Cd5ZnS4Te2 (P3m1, trigonal), Br_Te (site 2 of 2), 1 in 8 by r²SCAN => energy of substitution 0.01 eV
Hf2MnIr (P4/mmm, tetragonal) by PET-OMat-S (machine-learned potential) => bulk modulus B 186 GPa